Simulation summary

MACE-MPA-0 (machine-learned potential) gives CSiTaZr (P4/mmm) a formation enthalpy of -0.24 eV/atom.

PET-OMAD-S+D3(BJ) (machine-learned potential) gives ordered HfS1.5Se0.5 (P3m1) a G_Hill of 33.17 GPa, a Young's modulus E in the Hill approximation of 80.26 GPa, a C11 of 132.2 GPa, a C12 of 25.70 GPa, a C13 of 16.41 GPa and a C33 of 62.34 GPa.

r²SCAN gives tetragonal BiFeO3 a maximum site-projected spin moment of 3.937 Bohr magnetons. Experimentally, BiFeO3 (R3c) has an ordered moment of 3.8 μB (for Fe, approximate).

PBE+D3(BJ) gives In2S3 (R-3m) (-0.75% biaxial strain in the (0001) plane) a computed band gap E_g of 0.54 eV. Experiment gives unstrained In2S3 (I41/amd) a band gap of 2.1 eV.